DFT results

| Compound | Space group | System | Method | Remark | Result | measured |
|---|---|---|---|---|---|---|
| AlAs | No. 136 | germanium replacing arsenic (Ge_As), 1/16 substitution | PBEsol | - | calculated widest band gap in the vicinity of the Fermi level 1.037 eV; calculated occupied-unoccupied gap 0.000 eV | undoped AlAs (F-43m): band gap = 2.16 eV (298 K) |
| LiLa2FeO6 | R-3 | S substituting for Fe, 1 in 4 | r2SCAN | not the ground state | lattice constant a 5.412 Å; c 13.07 Å; mean dopant–neighbour distance over the 6 closest atoms 1.677 Å; volume change per atom -1.423 % | - |
| Li₂HOCl | No. 99 | neutral lithium vacancy (V_Li), simulation box of 40 atoms | mTASK | - | total magnetic moment per cell 0.999 μB; maximum local spin moment 0.284 μB | - |
| Cu₄Cd₂HfSnS₈ | No. 38 | - | HSE06 | - | harmonic mean of the directional hole effective masses 0.590 m₀; mixing energy relative to Cu₂CdSnS₄ and Cu₂CdHfS₄ in the I4̄2m structure 0.501 meV/atom | - |
| BiAs3S6 | P21/m | sheet, 2 layers | r2SCAN+rVV10+SOC | - | conduction band minimum below the vacuum level 4.5 eV | - |
| ordered Hf₀.₅Zr₁.₅S₃ | No. 12 | - | optB88-vdW | doubtful: it includes the strain energy of another functional's geometry | E_f -1.9 eV per atom | - |
| Y4SiSeS2 | P2/m | neutral S vacancy (site 1 of 2), 32-atom cell, from the pure elements | r2SCAN | - | formation energy 5.0 eV | - |
| Y₅PdCu₄(110) | No. 123 | 7.3 Å slab | HSE06 | doubtful: it includes the strain energy of another functional's geometry | surface formation energy 1.2 J/m^2 | - |
| RuRh₄ | No. 87 | - | PBEsol | - | cell volume per atom 13 A^3/atom | - |
| Bi2InSb3Te9 | P3m1 | neutral F interstitial, 45-atom cell | r2SCAN+D3(BJ) | doubtful: the moment doesn't fit the electron count, so bands are partly filled on this k-mesh | total magnetic moment per cell 0.555 μB; maximum local spin moment 0.112 μB | - |
| SrCa₂Ga₂ | No. 139 | tantalum replacing strontium (Ta_Sr), 1/5 substitution | r2SCAN+SOC | - | substitution energy E_sub 4.1 eV | - |
| CsRbCaCl4 | I4mm | - | PBEsol | without LO-TO splitting | highest Γ-point phonon frequency 295 cm⁻¹ | - |